Relaxed structures from a DFT study of an O vacancy near the interface of orthorhombic HfO2(100) on amorphous SiO2

They can include metastable forms and reference structures, such as a clean host or a free molecule. Learned potentials proposed many of the starting structures, and made any amorphous part.

A periodic cell (Hf50O173Si37, charge -2), relaxed in r2SCAN:
260
Lattice="11.2608 0 0 0.0512 11.2991 0 0 0 25.829" pbc="T T T"
O 9.648 7.979 0.01
O 11.166 10.214 0.017
O 6.7 1.078 0.132
O 2.881 6.011 0.175
O 4.938 7.626 0.224
O 9.271 1.913 0.302
O 0.352 6.774 0.323
O 7.238 8.846 0.263
O 4.857 4.149 0.399
O 2.447 10.915 0.386
Hf 2.39 1.843 0.961
Hf 9.07 4.127 0.965
Hf 1.096 4.971 0.996
Hf 3.548 9.303 1.121
Hf 11.254 8.582 1.2
Hf 4.618 5.861 1.318
Hf 6.802 10.694 1.265
Hf 10.421 0.613 1.442
Hf 5.863 2.8 1.354
Hf 8.194 7.385 1.41
O 8.754 10.706 1.731
O 4.215 1.6 1.777
O 10.861 3.688 1.842
O 6.562 6.183 1.861
O 1.857 8.414 1.881
O 0.95 1.085 2.44
O 7.659 3.32 2.409
O 2.005 3.387 2.427
O 5.313 10.044 2.398
O 8.858 5.586 2.565
O 4.15 7.863 2.648
O 9.89 7.901 2.555
O 6.453 1.014 2.704
O 3.176 5.554 2.651
O 10.993 10.193 2.662
O 0.705 6.101 2.933
O 5.27 4.023 3.001
O 7.476 8.628 2.986
O 3.022 10.662 3.005
O 9.76 1.617 3.103
Hf 4.595 0.524 3.622
Hf 0.252 2.839 3.623
Hf 7.029 5.103 3.65
Hf 2.42 7.289 3.636
Hf 9.241 9.654 3.722
Hf 7.909 1.813 4.02
Hf 3.401 4.06 4.034
Hf 10.261 6.277 4.032
Hf 5.633 8.554 3.979
Hf 1.271 10.829 3.985
O 3.465 1.97 4.445
O 10.282 4.213 4.52
O 5.785 6.49 4.459
O 1.236 8.734 4.479
O 8.057 11.055 4.506
O 0.497 1.278 4.997
O 7.249 3.559 5.033
O 9.512 8.071 5.045
O 5.034 10.318 5.016
O 2.716 5.799 5.113
O 1.634 3.539 5.204
O 8.414 5.813 5.188
O 3.916 8.045 5.237
O 10.68 10.31 5.223
O 6.122 1.299 5.259
O 9.107 2.02 5.737
O 4.638 4.248 5.706
O 0.154 6.488 5.716
O 6.894 8.778 5.679
O 2.452 11.041 5.701
Hf 2.257 1.817 6.312
Hf 9.033 4.086 6.291
Hf 4.542 6.323 6.291
Hf 0.072 8.579 6.271
Hf 6.803 10.874 6.281
Hf 10.309 0.6 6.567
Hf 8.072 7.409 6.612
Hf 3.631 9.648 6.62
Hf 5.804 2.859 6.668
Hf 1.346 5.085 6.707
O 6.396 6.194 7.098
O 1.917 8.524 7.097
O 8.626 10.704 7.102
O 4.098 1.703 7.165
O 10.826 3.938 7.233
O 0.807 1.099 7.555
O 9.852 7.952 7.629
O 7.571 3.439 7.67
O 3.129 5.651 7.659
O 5.402 10.184 7.653
O 8.778 5.672 7.812
O 4.258 7.938 7.84
O 10.998 10.156 7.779
O 6.51 1.136 7.882
O 1.971 3.375 7.882
O 9.67 1.536 8.334
O 0.75 6.314 8.288
O 7.488 8.517 8.338
O 5.205 3.911 8.407
O 3.068 10.763 8.351
Hf 4.754 0.626 8.94
Hf 6.951 5.166 8.9
Hf 2.485 7.409 8.868
Hf 9.188 9.735 8.855
Hf 11.1 2.849 9.032
Hf 1.213 10.832 9.104
Hf 10.188 6.477 9.213
Hf 3.361 3.962 9.346
Hf 5.678 8.638 9.308
Hf 7.933 1.978 9.377
O 1.217 8.777 9.619
O 5.673 6.554 9.663
O 3.489 1.887 9.94
O 8.262 11.247 9.988
O 0.61 1.255 10.072
O 10.714 4.602 10.078
O 2.675 5.789 10.179
O 9.527 8.191 10.22
O 8.408 5.908 10.328
O 5.083 10.404 10.265
O 10.655 10.397 10.306
O 7.15 3.708 10.437
O 6.09 1.425 10.54
O 3.845 8.138 10.523
O 1.699 3.479 10.7
O 4.608 4.263 11.041
O 0.074 6.757 10.996
O 6.964 8.922 10.953
O 2.2 10.803 11.081
Hf 9.033 4.107 11.343
Hf 4.408 6.323 11.412
Hf 0.172 8.757 11.425
Hf 2.146 1.561 11.488
Hf 9.868 0.46 11.598
Hf 6.715 10.946 11.627
Hf 1.059 5.216 11.716
Hf 8.228 7.506 11.82
Hf 5.936 3.027 12.069
O 6.349 6.311 12.11
Hf 3.373 9.52 12.243
O 1.825 8.321 12.342
O 10.722 3.899 12.541
O 0.233 1.453 12.568
O 8.436 11.038 12.586
O 2.885 5.774 12.707
O 9.871 8.219 12.848
O 3.465 0.919 12.91
O 8.782 5.814 12.928
O 10.941 10.37 12.903
O 6.085 1.24 13.086
O 5.213 10.319 13.075
O 7.483 3.775 13.211
O 4.584 7.654 13.151
O 1.855 3.184 13.273
Si 0.244 2.811 13.412
Si 6.083 7.167 13.525
O 7.27 8.218 13.511
O 4.513 3.374 13.556
Si 4.792 0.481 13.739
O 0.698 5.804 13.683
Si 10.297 9.324 13.97
Si 7.846 5.136 14.07
Si 2.187 6.086 14.194
O 2.793 9.862 14.176
Si 3.131 3.482 14.333
O 6.498 5.964 14.583
O 0.312 8.795 14.803
O 10.985 2.63 14.888
O 2.825 4.875 15.081
O 2.469 7.387 15.092
Si 1.908 8.906 15.101
O 9.18 9.633 15.114
O 4.774 0.681 15.373
O 8.728 4.969 15.43
O 2.842 2.347 15.473
O 0.426 0.271 15.984
Si 11.048 1.725 16.211
Si 4.105 1.833 16.321
O 9.522 7.352 16.395
O 5.044 3.169 16.494
Si 9.223 8.939 16.585
O 9.504 1.5 16.653
Si 9.415 5.763 16.657
O 1.857 9.458 16.662
O 10.807 5.008 17.029
Si 0.636 10.404 17.12
O 0.561 2.602 17.334
O 7.492 3.099 17.254
O 7.8 9.14 17.405
O 10.467 9.638 17.386
Si 6.031 3.608 17.687
O 3.704 1.399 17.846
Si 8.661 2.18 17.843
Si 11.059 3.808 18.099
O 6.089 5.183 18.096
O 8.63 5.589 18.053
O 1 11.212 18.488
O 7.961 1.01 18.703
O 9.693 3.117 18.686
Si 7.086 8.909 18.865
O 5.566 2.794 19.007
Si 7.339 5.814 18.953
O 5.47 9.062 19.16
Si 4.275 1.872 19.302
O 0.681 4.325 19.325
O 7.31 7.378 19.285
O 1.283 6.905 19.682
O 10.016 0.01 19.928
Si 8.431 0.101 19.946
O 7.811 9.937 19.886
Si 0.35 10.931 19.936
O 4.758 0.572 20.111
O 0.502 9.351 20.144
O 3.306 2.67 20.354
O 7.473 5.054 20.369
Si 1.173 5.434 20.357
O 3.077 8.754 20.385
Si 1.551 8.232 20.579
Si 4.69 8.795 20.581
O 2.645 5.103 20.905
O 0.979 0.479 21.116
O 5.09 4.36 21.184
O 8.021 0.855 21.291
O 5.176 7.439 21.325
Si 3.578 3.905 21.409
O 0.194 5.511 21.649
Si 4.703 0.202 21.69
Si 6.597 4.623 21.653
O 5.078 9.93 21.677
O 1.122 7.908 22.11
O 7.252 3.266 22.214
O 3.266 0.46 22.317
Si 7.259 1.674 22.419
Si 1.696 0.687 22.537
O 5.758 1.09 22.532
O 6.517 5.781 22.787
Si 0.476 6.594 22.833
Si 5.461 7.016 22.871
O 3.389 3.668 23.005
O 1.397 2.164 23.127
O 4.089 6.657 23.625
O 1.252 10.899 23.641
O 10.371 6.758 23.668
O 6.159 8.218 23.727
O 8.104 1.424 23.774
O 1.632 6.166 23.855
Si 2.519 2.86 24.126
Si 2.833 6.941 24.656
O 3.31 1.73 24.938
O 2.662 8.473 25.127
Si 5.858 8.671 25.238
Si 1.15 11.065 25.234
Si 7.902 1.931 25.272
Si 10.153 6.433 25.263
O 1.881 3.583 25.484
O 10.642 4.788 25.516
O 7.409 3.431 25.608
O 5.187 10.097 25.613
O 0.582 1.234 25.744
O 8.598 5.891 25.791

A periodic cell (Hf50O173Si37, charge -1, net moment 1 μB), relaxed in r2SCAN:
260
Lattice="11.2608 0 0 0.0512 11.2991 0 0 0 25.829" pbc="T T T"
O 9.643 7.981 0.007
O 11.161 10.224 0.023
O 6.7 1.081 0.133
O 2.872 6.015 0.173
O 4.932 7.637 0.222
O 9.268 1.911 0.3
O 0.342 6.77 0.325
O 7.233 8.846 0.267
O 4.852 4.146 0.412
O 2.445 10.919 0.387
Hf 2.396 1.844 0.953
Hf 9.07 4.122 0.958
Hf 1.089 4.965 0.974
Hf 3.544 9.302 1.106
Hf 11.252 8.583 1.191
Hf 4.616 5.87 1.303
Hf 6.802 10.695 1.256
Hf 10.422 0.615 1.437
Hf 5.869 2.797 1.354
Hf 8.194 7.385 1.407
O 8.754 10.705 1.738
O 4.219 1.596 1.778
O 10.862 3.685 1.839
O 6.557 6.183 1.867
O 1.853 8.417 1.887
O 0.95 1.088 2.443
O 7.666 3.32 2.413
O 2.011 3.392 2.432
O 5.318 10.046 2.397
O 8.859 5.587 2.568
O 4.151 7.871 2.647
O 9.893 7.902 2.552
O 6.46 1.014 2.71
O 3.202 5.559 2.661
O 10.995 10.193 2.665
O 0.715 6.101 2.939
O 5.282 4.001 3.021
O 7.48 8.624 2.994
O 3.022 10.664 3.011
O 9.763 1.617 3.109
Hf 4.597 0.516 3.61
Hf 0.259 2.839 3.616
Hf 7.031 5.099 3.645
Hf 2.419 7.291 3.623
Hf 9.241 9.658 3.715
Hf 7.914 1.812 4.016
Hf 3.412 4.056 4.027
Hf 10.265 6.278 4.02
Hf 5.635 8.554 3.969
Hf 1.267 10.832 3.978
O 3.47 1.96 4.448
O 10.292 4.215 4.514
O 5.792 6.49 4.469
O 1.241 8.739 4.488
O 8.06 11.054 4.516
O 0.501 1.279 5.003
O 7.257 3.558 5.043
O 9.521 8.072 5.043
O 5.04 10.315 5.015
O 2.722 5.8 5.116
O 1.655 3.532 5.219
O 8.423 5.809 5.193
O 3.918 8.044 5.239
O 10.675 10.324 5.234
O 6.129 1.298 5.276
O 9.111 2.018 5.745
O 4.645 4.244 5.715
O 0.16 6.496 5.722
O 6.906 8.783 5.684
O 2.457 11.04 5.707
Hf 2.277 1.795 6.286
Hf 9.05 4.08 6.284
Hf 4.544 6.319 6.278
Hf 0.073 8.59 6.26
Hf 6.813 10.868 6.275
Hf 10.313 0.617 6.584
Hf 8.079 7.404 6.596
Hf 3.639 9.639 6.61
Hf 5.825 2.862 6.661
Hf 1.343 5.096 6.681
O 6.395 6.195 7.101
O 1.915 8.525 7.115
O 8.631 10.75 7.138
O 4.098 1.73 7.178
O 10.855 3.942 7.189
O 0.826 1.102 7.562
O 9.855 7.945 7.624
O 5.402 10.186 7.647
O 7.596 3.437 7.692
O 3.137 5.626 7.67
O 8.765 5.665 7.817
O 4.261 7.932 7.838
O 10.997 10.159 7.787
O 6.504 1.14 7.899
O 1.939 3.367 7.934
O 0.759 6.282 8.31
O 7.495 8.516 8.337
O 9.723 1.648 8.368
O 5.225 3.92 8.416
O 3.078 10.764 8.356
Hf 4.746 0.631 8.938
Hf 6.931 5.186 8.892
Hf 2.493 7.396 8.863
Hf 9.195 9.715 8.858
Hf 0.054 2.846 8.975
Hf 1.227 10.786 9.111
Hf 10.18 6.445 9.189
Hf 3.39 3.983 9.342
Hf 5.68 8.652 9.294
Hf 7.915 1.953 9.365
O 1.211 8.738 9.635
O 5.667 6.56 9.668
O 10.507 4.493 9.924
O 3.504 1.914 9.958
O 8.284 11.253 9.98
O 0.64 1.21 10.071
O 2.69 5.791 10.209
O 9.541 8.165 10.222
O 5.112 10.412 10.25
O 8.382 5.925 10.344
O 10.664 10.364 10.315
O 7.209 3.694 10.426
O 3.854 8.145 10.519
O 6.11 1.43 10.553
O 1.629 3.486 10.647
O 6.976 8.926 10.949
O 4.618 4.271 11.04
O 0.034 6.652 11.009
O 2.235 10.793 11.087
Hf 9.021 4.177 11.398
Hf 4.423 6.345 11.418
Hf 0.147 8.698 11.427
Hf 2.156 1.542 11.487
Hf 9.892 0.45 11.591
Hf 6.713 10.941 11.638
Hf 1.145 5.228 11.77
Hf 8.218 7.513 11.82
Hf 5.924 3.027 12.08
O 6.352 6.32 12.123
O 1.818 8.268 12.32
Hf 3.36 9.49 12.266
O 10.762 3.934 12.504
O 0.246 1.462 12.56
O 8.441 11.068 12.576
O 2.933 5.779 12.752
O 3.461 0.942 12.925
O 8.767 5.785 12.931
O 9.865 8.192 12.859
O 10.945 10.339 12.891
O 6.079 1.243 13.089
O 5.2 10.326 13.066
O 1.872 3.218 13.246
O 7.464 3.772 13.226
O 4.589 7.677 13.151
Si 0.257 2.832 13.39
Si 6.083 7.18 13.539
O 7.273 8.227 13.516
O 4.521 3.384 13.555
Si 4.786 0.484 13.747
O 0.739 5.805 13.717
Si 10.301 9.307 13.976
Si 7.827 5.131 14.097
Si 2.222 6.089 14.246
O 2.767 9.851 14.17
Si 3.142 3.48 14.34
O 6.486 5.973 14.593
O 0.314 8.764 14.8
O 10.993 2.654 14.862
O 2.851 4.865 15.112
O 2.497 7.397 15.13
Si 1.9 8.906 15.128
O 9.18 9.629 15.106
O 4.768 0.673 15.377
O 8.72 4.976 15.441
O 2.839 2.331 15.456
O 0.411 0.284 15.966
Si 11.041 1.744 16.189
Si 4.095 1.826 16.329
O 9.508 7.358 16.4
O 5.029 3.164 16.496
O 9.493 1.53 16.612
Si 9.208 8.947 16.588
Si 9.408 5.771 16.674
O 1.838 9.481 16.671
O 10.803 5.019 17.032
Si 0.614 10.432 17.121
O 7.479 3.099 17.248
O 0.558 2.617 17.309
O 7.784 9.148 17.399
O 10.451 9.656 17.378
Si 6.02 3.604 17.692
O 3.686 1.394 17.848
Si 8.656 2.181 17.824
Si 11.055 3.81 18.094
O 6.079 5.178 18.101
O 8.62 5.585 18.063
O 0.968 11.247 18.483
O 7.975 0.993 18.671
O 9.69 3.111 18.67
Si 7.072 8.913 18.863
O 5.557 2.781 19.005
Si 7.326 5.814 18.96
O 5.456 9.061 19.155
Si 4.262 1.866 19.306
O 0.676 4.317 19.324
O 7.3 7.381 19.277
O 1.27 6.899 19.675
Si 8.42 0.103 19.938
O 7.793 9.942 19.883
Si 0.339 10.935 19.936
O 10.054 11.298 19.955
O 4.743 0.565 20.113
O 0.508 9.354 20.112
O 3.296 2.669 20.355
O 7.464 5.06 20.377
Si 1.163 5.43 20.354
O 3.069 8.743 20.383
Si 1.541 8.228 20.567
Si 4.68 8.791 20.578
O 2.634 5.104 20.906
O 0.979 0.475 21.115
O 5.082 4.364 21.176
O 7.998 0.883 21.264
O 5.173 7.436 21.321
Si 3.571 3.907 21.405
O 0.184 5.508 21.647
Si 4.696 0.196 21.693
Si 6.585 4.626 21.659
O 5.067 9.923 21.677
O 1.1 7.914 22.098
O 7.232 3.271 22.231
O 3.262 0.457 22.327
Si 7.246 1.678 22.414
Si 1.692 0.683 22.535
O 5.751 1.082 22.537
O 6.501 5.779 22.797
Si 0.462 6.598 22.823
Si 5.453 7.02 22.868
O 3.387 3.671 23.004
O 1.395 2.159 23.13
O 4.078 6.673 23.627
O 1.245 10.898 23.642
O 10.359 6.759 23.664
O 6.157 8.22 23.724
O 8.099 1.421 23.767
O 1.617 6.177 23.853
Si 2.52 2.859 24.118
Si 2.82 6.946 24.651
O 3.313 1.736 24.941
O 2.647 8.477 25.136
Si 5.857 8.676 25.231
Si 1.147 11.07 25.232
Si 7.901 1.93 25.262
Si 10.145 6.433 25.256
O 1.881 3.583 25.479
O 10.636 4.785 25.509
O 7.407 3.429 25.611
O 5.186 10.102 25.611
O 0.583 1.238 25.748
O 8.595 5.89 25.795

A periodic cell (Hf50O173Si37, charge +1, net moment 1 μB), relaxed in r2SCAN:
260
Lattice="11.2608 0 0 0.0512 11.2991 0 0 0 25.829" pbc="T T T"
O 9.637 7.986 0.002
O 11.155 10.239 0.03
O 6.7 1.088 0.138
O 2.864 6.024 0.164
O 4.928 7.653 0.208
O 9.265 1.913 0.302
O 0.328 6.767 0.329
O 7.23 8.848 0.267
O 4.846 4.141 0.428
O 2.443 10.924 0.384
Hf 2.408 1.846 0.933
Hf 9.072 4.119 0.942
Hf 1.082 4.957 0.932
Hf 3.54 9.292 1.061
Hf 11.248 8.586 1.175
Hf 6.802 10.696 1.24
Hf 5.878 2.793 1.349
Hf 4.613 5.885 1.272
Hf 10.425 0.618 1.426
Hf 8.195 7.386 1.396
O 8.754 10.704 1.748
O 4.225 1.592 1.783
O 10.864 3.69 1.838
O 6.55 6.186 1.871
O 1.848 8.425 1.889
O 7.675 3.321 2.414
O 2.022 3.399 2.431
O 5.321 10.056 2.39
O 0.949 1.094 2.45
O 9.896 7.903 2.548
O 8.86 5.59 2.573
O 4.154 7.883 2.634
O 6.471 1.014 2.72
O 3.232 5.573 2.663
O 10.998 10.194 2.671
O 5.296 3.975 3.047
O 0.729 6.104 2.952
O 7.484 8.622 3.001
O 3.019 10.673 3.031
O 9.77 1.617 3.12
Hf 4.595 0.513 3.588
Hf 0.268 2.841 3.597
Hf 7.033 5.094 3.628
Hf 2.416 7.3 3.596
Hf 9.241 9.659 3.696
Hf 5.632 8.557 3.941
Hf 7.923 1.808 4.003
Hf 3.419 4.058 4
Hf 10.271 6.279 4.002
Hf 1.262 10.839 3.968
O 3.482 1.958 4.463
O 10.298 4.214 4.516
O 5.802 6.494 4.482
O 1.242 8.745 4.499
O 8.068 11.047 4.53
O 0.505 1.287 5.023
O 7.271 3.552 5.04
O 9.53 8.075 5.043
O 5.046 10.313 5.009
O 2.739 5.809 5.115
O 1.667 3.539 5.212
O 8.433 5.803 5.202
O 3.921 8.054 5.231
O 6.149 1.288 5.303
O 10.667 10.341 5.255
O 4.646 4.25 5.726
O 0.164 6.502 5.734
O 6.914 8.78 5.688
O 2.443 11.039 5.729
O 9.123 2.014 5.768
Hf 0.076 8.593 6.245
Hf 6.825 10.838 6.248
Hf 2.289 1.795 6.258
Hf 9.077 4.069 6.264
Hf 4.558 6.33 6.251
Hf 10.328 0.624 6.591
Hf 5.82 2.871 6.615
Hf 1.367 5.113 6.641
Hf 8.089 7.391 6.572
Hf 3.636 9.636 6.585
O 6.402 6.183 7.117
O 1.916 8.502 7.123
O 4.105 1.728 7.177
O 10.897 3.961 7.172
O 8.629 10.806 7.186
O 0.825 1.133 7.6
O 9.864 7.921 7.625
O 5.389 10.201 7.638
O 7.595 3.419 7.67
O 3.163 5.63 7.685
O 8.747 5.647 7.83
O 4.28 7.939 7.829
O 10.992 10.167 7.809
O 6.482 1.136 7.932
O 1.994 3.374 7.91
O 7.504 8.533 8.323
O 5.261 3.909 8.436
O 0.776 6.221 8.355
O 3.063 10.763 8.373
O 9.731 1.767 8.45
Hf 4.693 0.632 8.93
Hf 0.188 2.88 8.928
Hf 6.92 5.185 8.883
Hf 2.515 7.398 8.851
Hf 9.192 9.693 8.86
Hf 10.178 6.384 9.149
Hf 1.215 10.782 9.136
Hf 7.851 1.9 9.221
Hf 3.421 4.026 9.318
Hf 5.684 8.686 9.262
O 1.221 8.719 9.64
O 5.701 6.585 9.671
O 10.258 4.294 9.849
O 3.503 1.948 9.967
O 8.329 11.294 9.973
O 0.571 1.212 10.119
O 2.735 5.81 10.241
O 9.577 8.116 10.196
O 5.142 10.443 10.241
O 10.677 10.298 10.345
O 7.428 3.608 10.407
O 8.362 5.964 10.384
O 3.884 8.172 10.497
O 6.157 1.465 10.585
O 1.602 3.526 10.598
O 7.035 8.995 10.919
O 4.694 4.301 11.015
O 11.251 6.515 11.013
O 2.25 10.824 11.094
Hf 4.46 6.392 11.414
Hf 0.147 8.6 11.412
Hf 2.167 1.556 11.495
Hf 9.018 4.362 11.514
Hf 10.022 0.396 11.635
Hf 6.722 10.978 11.646
Hf 1.256 5.247 11.831
Hf 8.205 7.578 11.805
Hf 5.906 3.053 12.101
O 6.381 6.376 12.134
O 1.842 8.206 12.267
Hf 3.363 9.486 12.266
O 10.803 3.974 12.495
O 0.283 1.497 12.599
O 8.456 11.25 12.563
O 3.032 5.791 12.805
O 9.863 8.2 12.846
O 3.47 1.01 12.926
O 10.962 10.32 12.899
O 8.781 5.844 12.98
O 5.19 10.371 13.04
O 6.076 1.285 13.11
O 4.611 7.744 13.127
O 1.898 3.287 13.234
O 7.488 3.831 13.181
Si 0.285 2.881 13.413
Si 6.096 7.245 13.547
O 7.275 8.301 13.506
O 4.543 3.429 13.554
O 0.815 5.839 13.744
Si 4.781 0.515 13.759
Si 10.325 9.278 13.996
Si 7.818 5.173 14.137
O 2.738 9.864 14.13
Si 2.295 6.116 14.294
Si 3.167 3.506 14.364
O 6.482 6.027 14.593
O 0.348 8.712 14.771
O 11.007 2.7 14.871
O 2.576 7.437 15.147
Si 1.918 8.921 15.139
O 9.2 9.617 15.101
O 2.896 4.88 15.156
O 4.753 0.674 15.381
O 2.844 2.334 15.436
O 8.705 4.981 15.46
O 0.399 0.299 15.949
Si 11.035 1.762 16.191
Si 4.085 1.829 16.345
O 9.509 7.357 16.394
O 5.022 3.167 16.492
O 9.482 1.554 16.585
Si 9.209 8.946 16.6
Si 9.41 5.776 16.703
O 1.842 9.52 16.657
O 10.802 5.015 17.031
Si 0.61 10.461 17.123
O 7.468 3.102 17.24
O 0.562 2.621 17.309
O 7.786 9.15 17.396
O 10.462 9.659 17.363
Si 6.013 3.606 17.699
Si 8.647 2.184 17.816
O 3.664 1.398 17.851
Si 11.053 3.808 18.103
O 6.078 5.18 18.102
O 8.619 5.587 18.079
O 0.959 11.273 18.478
O 7.976 0.985 18.65
O 9.685 3.108 18.663
Si 7.066 8.917 18.865
O 5.545 2.775 19.001
Si 7.318 5.817 18.973
O 5.45 9.065 19.145
Si 4.247 1.866 19.314
O 0.676 4.313 19.327
O 7.298 7.386 19.274
O 1.259 6.899 19.665
O 9.999 0.002 19.949
Si 8.416 0.109 19.93
O 7.788 9.949 19.88
Si 0.334 10.941 19.933
O 4.728 0.563 20.114
O 0.509 9.359 20.088
O 3.282 2.674 20.356
O 7.46 5.061 20.386
Si 1.158 5.434 20.352
O 3.064 8.74 20.37
Si 1.535 8.23 20.553
Si 4.673 8.79 20.566
O 2.628 5.115 20.911
O 0.98 0.474 21.111
O 7.995 0.904 21.247
O 5.078 4.365 21.166
O 5.169 7.433 21.307
Si 3.567 3.916 21.397
O 0.172 5.511 21.641
Si 4.693 0.188 21.693
Si 6.577 4.625 21.664
O 5.059 9.916 21.673
O 1.092 7.92 22.087
O 7.219 3.274 22.249
O 3.263 0.455 22.338
Si 7.241 1.678 22.407
Si 1.692 0.679 22.528
O 5.752 1.07 22.537
O 6.485 5.777 22.804
Si 0.448 6.607 22.807
Si 5.448 7.024 22.852
O 3.39 3.681 23.001
O 1.398 2.153 23.134
O 4.069 6.695 23.62
O 1.238 10.897 23.641
O 10.347 6.767 23.658
O 6.161 8.222 23.711
O 8.098 1.414 23.763
O 1.596 6.185 23.852
Si 2.527 2.859 24.101
Si 2.805 6.95 24.631
O 3.325 1.746 24.943
O 2.628 8.479 25.139
Si 10.136 6.436 25.242
Si 5.863 8.684 25.21
Si 1.143 11.077 25.224
Si 7.901 1.931 25.25
O 1.882 3.582 25.468
O 10.63 4.782 25.494
O 7.407 3.43 25.612
O 5.19 10.109 25.6
O 0.587 1.246 25.754
O 8.592 5.892 25.799
